[PET-OMat-S (machine-learned potential)] LaMnCoP2 (I-4m2), at the lattice parameters of SrMnCoP2 (remark: without LO-TO splitting): highest Γ-point phonon frequency = 394 cm⁻¹
[GGA-PBEsol] YZnGa2 (P4/mmm) (remark: without LO-TO splitting): highest Γ-point phonon frequency = 217 cm⁻¹
[PET-OMat-S (machine-learned potential)] Pt6CuSb (Fm-3m) (remark: without LO-TO splitting): highest Γ-point phonon frequency = 184 cm⁻¹
[GGA-PBEsol] PdHgS2 (P3m1) (remark: without LO-TO splitting): highest Γ-point phonon frequency = 294 cm⁻¹
[MACE-MPA-0 (machine-learned potential)] ordered Sr0.5Ca0.5N2 (C2), +2% [010] uniaxial strain (remark: without LO-TO splitting): highest Γ-point phonon frequency = 1473 cm⁻¹
[MACE-MPA-0 (machine-learned potential)] Pd2Sn3 (P-3m1), at the lattice parameters of Pd2Ga3 (remark: without LO-TO splitting): highest Γ-point phonon frequency = 281 cm⁻¹
[GGA-PBEsol] In2Al3As3P2 (R3m), +0.5% biaxial strain in the (0001) plane (remark: without LO-TO splitting): highest Γ-point phonon frequency = 439 cm⁻¹
[optPBE-vdW] GaCl2I (C2/m), pressurized to 1.5 GPa (remark: without LO-TO splitting): highest Γ-point phonon frequency = 391 cm⁻¹